Simulation summary

substitutional H on an O site (H_O) in amorphous InGaZnO₄ quenched at 270 K/ps, average over sites
functional: HISS
remark: a learned potential made the glass; not checked against measurements; leaves out sites that trap nothing, so probably too deep for the whole film; some of its traps are shallow in r2SCAN, and may ionise in a larger cell
transition level below conduction band (+1/-1): -0.31 eV
transition level below conduction band (+1/-1, after any downhill hop at each charge): -0.43 eV